First-principles data

Within DFT (r2SCAN), Be2ZnCdO4 (space group Pm) (remark: doubtful: it includes the strain energy of another functional's geometry) is found to have an energy of mixing from BeZnO2 and BeCdO2 in the Pmn21 structure of 39.97 meV/atom.